Computed values

HgBaKSb (space group P-43m); SCAN; formation energy from the elements -0.78 eV/atom